MgHfO3 (R-3) by DFT-HSE06 → magnetic moment 0.0 μB per atom
Cm$_{3}$NCl$_{6}$ (P$\bar{1}$, No. 2) by r²SCAN+rVV10 → theoretical least direct gap 3.22 eV
SmRu (Pnma, No. 62) by DFT-PBE → formation energy -0.2 eV per atom
cubic magnesium hexafluorozirconate by DFT-PBE → formation energy -3.7 eV per atom
EuAlO(BO3) (P-6) by DFT-r2SCAN → formation energy -3.0 eV per atom
YC$_{2}$O$_{4}$Cl$_{3}$ (C2/m, No. 12) by r²SCAN+rVV10 → formation energy -1.8 eV per atom
RbVF$_{3}$ (R$\bar{3}$m, No. 166) by r²SCAN+U → theoretical least direct gap 2.98 eV
K$_{4}$OBr$_{2}$ (I4/mmm, No. 139) by DFT-PBE → formation energy -1.5 eV per atom
NaNi2S2 (P-3m1), double counting: fixed, kelvin: 600 by PBEsol+DMFT at 600 K with a fixed double counting, paramagnetic → paramagnet's gap by DMFT 0.0 eV, mass enhancement by DMFT 1.6, electronic heat capacity coefficient γ by DMFT, per formula unit 17.3 mJ/(mol K²), paramagnet's largest lasting local moment along one axis by DMFT 0.2 μB, largest instantaneous local moment along one axis by DMFT 1.08 μB
SmRh$_{2}$Ge$_{2}$ (I4/mmm, No. 139) by DFT-r2SCAN → density 9.37 g/cm³, energy above competing phases -71 meV/atom, states at Fermi level 0.52 per eV per atom
YB2C2 (P4/mbm), compare: mixture by RPBE → volume in RPBE 10.45 Å³ per atom, formation energy in RPBE -0.416 eV per atom
CrAsO4 (P-421m) by r²SCAN+U → bulk modulus 229 GPa
Ti2CoIr (Fm-3m) by DFT-r2SCAN → magnetic moment 0.4 μB per atom
LiMnSnS$_{4}$ (Imma, No. 74) by DFT-PBE → volume 20 Å³ per atom
Mg2NCl (R-3m) by DFT-HSE06 → theoretical least direct gap 3.33 eV
β-MnO2 (P42/mnm) by DFT-PBE → density 5.13 g/cm³, cohesive energy 5.06 eV/atom; vs lab value: density 5 g/cm³ (pyrolusite (beta, rutile type), approximate value), cohesive energy 4.4716 eV per atom (tetragonal, 0 K)